DFT results

1. amorphous InGaZnO4 (cooled at 270 K/ps), O atom (of a hydroxyl; neighbours Ga at 1.93 Å (which has 4 O), In at 2.35 Å (6 O); H at 0.975 Å; 0.97 Å from the defect) at interstitial H (charge +1; as a hydroxyl; nearest metals Ga at 2.4 Å, In at 2.6 Å, In at 2.8 Å, Zn at 2.9 Å and Ga at 3.1 Å), 1 eV broadening, energy scale calibrated to ZnO's measured peak: LAK with a full core hole on r2SCAN geometries (remark: such values missed their lab check; a learned potential made the glass) photon energy at which the O K-edge absorption cross section first reaches 0.25 Mb 533.77 eV, intensity-weighted mean energy of the O K-edge absorption (528–548 eV) 538.79 eV, O K-edge XAS peak position (only peak) 535.6 eV